| formula | space group | system | method | remark | result |
|---|---|---|---|---|---|
| Co14FeIr | Amm2, No. 38 | - | r2SCAN + spin-orbit coupling | - | orbital moment of Fe for c-axis magnetisation 0.078 Bohr magnetons; orbital moment of Ir for c-axis magnetisation 0.086 Bohr magnetons; m_orb(Fe) for M ∥ a 0.067 Bohr magnetons; m_orb(Ir) for M ∥ a 0.078 Bohr magnetons |
| La2Cu4GaAl3 | P-4m2 | - | DFT-r2SCAN | - | C44 20.8 GPa |
| Na2O3Ti | C2/c, No. 15 | - | DFT-r2SCAN | - | electron polaron effective mass 11 m0; m* (hole polaron) 9.9 m0 |
| barium germanate (001)/cadmium tin arsenide (110) heterojunction | - | - | r2SCAN+rVV10 with HSE06 band edges | this method missed its lab check | conduction band lineup (BaGeO3 measured from CdSnAs2) 2.18 eV |
| C2Cr3Ga2Nb | P3m1, No. 156 | - | DFT-r2SCAN | - | Curie transition temperature 410 K |
| GeSe8Ti4 | R-3m, No. 166 | - | DFT-HSE06 | - | largest magnitude of the magnetisation integrated over one Ti-centred atomic sphere 0.88 Bohr magnetons |
| BFe2O12P3 | P6_3/m, No. 176 | - | r2SCAN + spin-orbit coupling | - | orbital moment of Fe for c-axis magnetisation 0.014 Bohr magnetons; m_orb(Fe) for M ∥ a 0.014 Bohr magnetons |
| CeClH2 | P-3m1, No. 164 | - | DFT-HSE06 | - | calculated direct gap Eg^dir 3.36 eV |
| itsiite (B2Ba2CaO14Si4) | - | - | DFT-r2SCAN | - | root-mean-square displacement of barium along the c axis at 298 K 0.094 angstrom; root mean square atomic displacement (Ba, ⊥ c, 298 K) 0.089 angstrom; root-mean-square displacement of calcium along the c axis at 298 K 0.077 angstrom; root mean square atomic displacement (Ca, ⊥ c, 298 K) 0.084 angstrom; root-mean-square displacement of silicon along the c axis at 298 K 0.074 angstrom; root mean square atomic displacement (Si, ⊥ c, 298 K) 0.068 angstrom |
| B6Ba7IrO18 | R-3, No. 148 | - | DFT-r2SCAN | - | magnitude of the Ir spin magnetic moment with spin-orbit coupling 0.27 Bohr magnetons; total spin mag. moment incl. SO coupling 0.58 μB per formula unit |
| AuBa8Ir2 | C2/m, No. 12 | Mössbauer hyperfine parameters of 197Au | DFT-r2SCAN | - | quadrupole splitting ΔEQ of Au 0.85 mm/s; Vzz at the Au nucleus 7.85 ×10²¹ V/m²; Au-site field-gradient asymmetry parameter 0.30 |
| yttrium(III) selenide (Y2Se3) | Fddd, No. 70 | gadolinium on the yttrium site, Wyckoff position 16g (0.12, 0.12, 0.38), chemical potential limit giving the lowest defect formation energy | r2SCAN+rVV10 with HSE06 band edges | - | defect formation energy ΔHD,q (q = 0, EF = EV) 0.08 eV |
| RuIrS4 | P21/c | - | DFT-r2SCAN | - | magnitude of the Ir quadrupole coupling constant 109 MHz; highest ν_NQR(Ir) 57.2 MHz |
| CuPS3 | C2/m | - | DFT-r2SCAN | - | m* (hole polaron) 1.9 m0 |
| AuMg3Rh2 | Cmmm, No. 65 | - | DFT-r2SCAN | - | energy of the lowest plasmon mode 13.09 eV |
| AlPSb (Sb fraction 0.1875)/gallium arsenide heterojunction, pseudomorphic on GaAs(001) | - | - | HSE06 + spin-orbit coupling | the electron barrier from the first layer into the second and hole barrier from the first layer into the second missed their lab checks | conduction band lineup (GaAs measured from AlP0.8125Sb0.1875) 0.169 eV |